Ni substituting for Al at the (211) twin boundary in θ-CuAl2, 2.71 solute atoms per nm²; LAK + Landauer transport (remark: the same calculation in r2SCAN missed its lab check on pure metals' clean boundaries; may include another fault beside the boundary; may not be converged); increase in resistance-area product over the clean boundary: 0.151 fΩ m²; area-specific resistance: 1.10 fΩ m²; mean probability of electron backscattering at the interface: 50.6 %; conductance per area from the Landauer formula: 0.4605 ×10¹⁵ S/m²
Si-doped Σ7 (321)[-111] symmetric tilt grain boundary of bcc W, sitting substitutionally on W positions, solute excess counted as 5.32 solute atoms per nm²; PBEsol + SOC + Landauer transport (remark: the same calculation in r2SCAN missed its lab check on pure metals' clean boundaries; the solute changed the boundary's structure; may not be converged); increase in resistance-area product over the clean boundary: 0.48 fΩ m²; area-specific resistance: 1.76 fΩ m²; mean probability of electron backscattering at the interface: 57.8 %; conductance per area from the Landauer formula: 0.3278 ×10¹⁵ S/m²
Ni at the Σ5 (210)[001] symmetric tilt boundary in body-centred cubic Mo, sitting substitutionally on Mo positions, solute excess counted as 1.13 solute atoms per nm²; PBEsol + Landauer transport (remark: the same calculation in r2SCAN missed its lab check on pure metals' clean boundaries; may not be converged); increase in resistance-area product over the clean boundary: -0.040 fΩ m²; area-specific resistance: 0.868 fΩ m²; mean probability of electron backscattering at the interface: 52.1 %; conductance per area from the Landauer formula: 0.6000 ×10¹⁵ S/m²
S at the (11-23)[1-100] symmetric tilt grain boundary in hcp Ru, sitting substitutionally on Ru positions, solute excess counted as 1.21 solute atoms per nm²; r2SCAN + Landauer transport (remark: this method missed its lab check on pure metals' clean boundaries; may not be converged); increase in resistance-area product over the clean boundary: 0.028 fΩ m²; area-specific resistance: 0.678 fΩ m²; mean probability of electron backscattering at the interface: 54.1 %; conductance per area from the Landauer formula: 0.7991 ×10¹⁵ S/m²
Cu-decorated Σ9 (221)[1-10] symmetric tilt grain boundary in fcc Ir, sitting substitutionally on Ir positions, solute excess counted as 4.51 solute atoms per nm²; r2SCAN + Landauer transport (remark: this method missed its lab check on pure metals' clean boundaries; may not be converged); increase in resistance-area product over the clean boundary: 0.102 fΩ m²; area-specific resistance: 0.736 fΩ m²; mean probability of electron backscattering at the interface: 59.0 %; conductance per area from the Landauer formula: 0.8015 ×10¹⁵ S/m²
Ta-doped Σ13 (320)[001] symmetric tilt GB in fcc Cu, sitting substitutionally on Cu positions, solute excess counted as 4.34 solute atoms per nm²; r2SCAN + Landauer transport (remark: this method missed its lab check on pure metals' clean boundaries; may not be converged); increase in resistance-area product over the clean boundary: 0.747 fΩ m²; area-specific resistance: 0.865 fΩ m²; mean probability of electron backscattering at the interface: 50.2 %; conductance per area from the Landauer formula: 0.5807 ×10¹⁵ S/m²
Ru substituting for Al at the Σ5 (310)[001] symmetric tilt grain boundary in L12 Al3Sc, solute coverage of 0.95 nm⁻²; LAK + Landauer transport (remark: the same calculation in r2SCAN missed its lab check on pure metals' clean boundaries; may not be converged); increase in resistance-area product over the clean boundary: 0.030 fΩ m²; area-specific resistance: 1.84 fΩ m²; mean probability of electron backscattering at the interface: 51.5 %; conductance per area from the Landauer formula: 0.2799 ×10¹⁵ S/m²